Computed values

compound	case	functional	remark	result
MeOH adsorbed on amorphous Si3N4 with 4.3 F and 4.3 NH per nm²	0.86 intact molecules per nm²	RPBE-D3//r²SCAN+rVV10	not checked against measurements; one small patch, and a learned potential made the glass; the surface is metastable, as it has a lower form	energy of adsorption, negative when adsorption is favorable -0.56 eV
Ru(CH<sub>2</sub>CHCHCH<sub>2</sub>)(CO)<sub>3</sub> adsorbed on CH<sub>2</sub>CHCHCH<sub>2</sub>-precovered Ru(0001) with 1.9 CH<sub>2</sub>CHCHCH<sub>2</sub> per nm²	A = 1.59 nm²	RPBE//rev-vdW-DF2	the same calculation in rev-vdW-DF2 missed its lab check on clean surfaces; a ligand is bound by another atom than usual	E<sub>ad</sub> (negative = bound) -1.02 eV; coverage-induced change in adsorption energy from the clean surface (positive if weaker) 0.58 eV
HBr adsorption on the bare tetragonal-phase SrTiO<sub>3</sub>(001) slab, SrO termination	0.83 intact molecules per nm²	rev-vdW-DF2//r²SCAN+rVV10	not checked against measurements; the real surface's reconstruction is left out; at best metastable, as a reacted form is lower in r2SCAN+rVV10	energy of adsorption, negative when adsorption is favorable -0.40 eV
HCN adsorbed on Si-terminated TaSi2(10-12) precovered with 7.9 Si per nm²	1.53 nm² cell	optB88-vdW//rev-vdW-DF2	the same calculation in rev-vdW-DF2 missed its lab check on clean surfaces	E<sub>ad</sub> (negative = bound) -1.47 eV; coverage-induced change in adsorption energy from the clean surface (positive if weaker) 0.56 eV
aniline adsorbed on bare diamond(100), with symmetric dimers (2×1)	0.99 intact molecules per nm²	HSE06-D3//r²SCAN+rVV10	the same calculation in r2SCAN+rVV10 missed its lab check	energy of adsorption, negative when adsorption is favorable -6.28 eV
MgCp2 adsorbed on GaN(0001), with OH on three in four of the top Ga atoms and H2O on the rest	0.95 intact molecules per nm²	RPBE-D3//r²SCAN+rVV10	not checked against measurements; partly dissociated, with a bond stretched by over 18%; the gap nearly closes, so it's sensitive to the cell and method; the slab has an unscreened polarization field; the surface is metastable, as it has a lower form; a bond of the surface opens	energy of adsorption, negative when adsorption is favorable -1.02 eV
Ir(hfac)(CO)2 adsorbed on Ir(211) precovered with 2.2 B per nm²	1.82 nm² cell, hfac: hexafluoroacetylacetonate	optB88-vdW//rev-vdW-DF2	the same calculation in rev-vdW-DF2 missed its lab check on clean surfaces	E<sub>ad</sub> (negative = bound) -3.41 eV
adsorbed Al(C<sub>2</sub>H<sub>5</sub>)<sub>3</sub> on CoAl(110) (mixed Al/Co termination, Al precoverage 14.3 nm⁻²)	A = 0.91 nm²	RPBE//rev-vdW-DF2	the same calculation in rev-vdW-DF2 missed its lab check on clean surfaces; an adsorbed state may be short-lived; it may split as it lands	E<sub>ad</sub> (negative = bound) -0.56 eV; coverage-induced change in adsorption energy from the clean surface (positive if weaker) -0.31 eV
SiHCl3 adsorbed on Si-terminated MnP-type RhSi(011) (axes b < a < c) precovered with 3.8 CH2CHCH2 per nm²	1.58 nm² cell	rev-vdW-DF2	this method missed its lab check on clean surfaces; the layer has a lower arrangement that the search missed	E<sub>ad</sub> (negative = bound) -0.52 eV
Ta(NtBu)(NEt2)3 adsorbed on bare bixbyite In2O3(111)	0.56 intact molecules per nm²	RPBE-D3//r²SCAN+rVV10	not checked against measurements	energy of adsorption, negative when adsorption is favorable -1.74 eV
AlH<sub>2</sub>(CH<sub>3</sub>) adsorbed on RuAl(110) exposing both Al and Ru atoms	-	optB88-vdW//rev-vdW-DF2	the same calculation in rev-vdW-DF2 missed its lab check; a bond is so stretched that an adsorbate may be little more than its pieces	E<sub>ad</sub> (negative = bound) -3.76 eV; formation energy with Al(s), CH<sub>4</sub>(g) and H<sub>2</sub>(g) as reference states -2.35 eV
Hf(NMe2)4 adsorbed on hydroxylated MgO(111), with 13.1 bridging OH per nm²	1.09 intact molecules per nm²	HSE06-D3//r²SCAN+rVV10	not checked against measurements	energy of adsorption, negative when adsorption is favorable -1.33 eV